DFT results

Compound & Symmetry & Theory & Remark & low-frequency dielectric constant & lab value \\
\hline
Br1 H3 Sr2 & P$\bar{3}$m1, trigonal & PBEsol & - & 10.9 & - \\
Mg4 S1 Te3 & Cm, monoclinic & PBEsol & - & 8.0 & - \\
CsHO & Cmc21 & PBEsol & - & 12.7 & - \\
cubic perovskite strontium metasilicate & - & AM05 & - & 19.6 & SrSiO3 (C2/c): static permittivity 7 (approximate value) \\
LaYTl2Te3S & Pm & PBEsol & doubtful & 20.9 & - \\
Cs1 I2 O6 Rb1 & Pm, monoclinic & r2SCAN & - & 7.3 & - \\
O2 S2 Sn1 Sr2 & C2/m, monoclinic & PBEsol & - & 17.7 & - \\
F5 K2 P1 & I4mm, tetragonal & r2SCAN+D3(BJ) & - & 7.2 & - \\